Computed values

compound	symmetry	theory	remark	nonlinear optical coefficient d22 [pm/V]
barium silver gallium fluoride BaAgGaF6	No. 149	r²SCAN	signs depend on the cell's orientation	0.11